crystal & space group & system & theory & remark & result \\
\hline
quartz (SiO$_{2}$) & No. 154 & S-Sn pair ($\mathrm{S_{O}}$–$\mathrm{Sn_{Si}}$), q = 0 & r2SCAN & - & Bader charge of Si (one atom 3.9 Å from the defect's centre) 3.22 e; Bader charge of Si (one atom 4.0 Å from the defect's centre) 3.23 e \\
beta-Si$_{3}$N$_{4}$ & No. 176 & substitutional Sb on the Si site ($\mathrm{Sb_{Si}}$), charge +1, atom: Si with 4 N at 1.71 to 1.75 Å, 3.0 Å from the defect & r2SCAN & - & Bader charge of Si (ground state) 3.09 e; change in the Bader charge of Si (from the perfect crystal) 0.01 e \\
clean NiSi(010) slab (Miller indices referred to the Pnma cell with b shortest) & - & surface Si atom (bonded to 4 Ni and Si, and to Cl of the adsorbate; 0.1 Å above the adsorbate-free surface's top heavy atom; one of 2 alike) beside reacted Cl2 (split into 2 × Cl (on Si)), at a coverage of 0.89/nm² & r2SCAN on r2SCAN+rVV10 geometries & the thin slab distorts; the surface is metastable, as it has a lower form; other products may be lower & Bader charge of Si (ground state) 0.89 e; Bader charge of Si (with the core hole, counting its charge) 0.11 e \\
clean Si(100)-p(2×2) with buckled dimers & - & surface Si atom (bonded to 3 Si, and to N of the adsorbate; 0.4 Å below the adsorbate-free surface's top heavy atom) beside intact adsorbed Co(CO)3(NO), at a coverage of 0.85/nm² & r2SCAN on r2SCAN+rVV10 geometries & - & Bader charge of Si (ground state) 0.81 e; Bader charge of Si (with the core hole, counting its charge) -0.25 e \\
4H-SiC & - & interstitial Ru ($\mathrm{Ru_{i}}$), 4H polytype, charge +2, atom: Si with 4 C at 1.77 to 2.01 Å and 1 Ru at 2.16 Å, 2.2 Å from the defect & r2SCAN & - & Bader charge of Si (ground state) 2.66 e; change in the Bader charge of Si (from the perfect crystal) -0.07 e \\
bare CoSi2(111), ending in a Si-Co-Si trilayer & - & surface Si atom (bonded to 3 Co and 2 Si, and to C of the adsorbate; 1.4 Å below the adsorbate-free surface's top heavy atom) beside reacted CF (split into C (on Si) and F (on Si)), coverage 0.91 per nm² & r2SCAN on r2SCAN+rVV10 geometries & other products may be lower & Bader charge of Si (ground state) 0.97 e; Bader charge of Si (with the core hole, counting its charge) -0.10 e \\
bare W(110) & - & Si atom (in Cl2Si; bonded to 2 Cl, and to 4 W of the surface) of reacted Si2Cl6 (split into ClSi (on W), Cl2Si (on W) and 3 × Cl (on W)), coverage 0.88 per nm² & r2SCAN on r2SCAN+rVV10 geometries & other products may be lower & Bader charge of Si (ground state) 1.00 e; Bader charge of Si (with the core hole, counting its charge) 0.23 e; adsorbate's gain of Bader electrons with the core hole (which overstates the charge transfer) 1.36 \\